DFT results

r2SCAN+rVV10 predicts that polar o-ZrO$_{2}$ co-doped on the cation sublattice with Sc (12.5%) and W (6.25%) (zero external stress, random alloy modelled by one Zr$_{26}$Sc$_{4}$W$_{2}$O$_{64}$ SQS) has an effective coordination number of O of 3.3 and a mean bond length of O of 2.118 Å.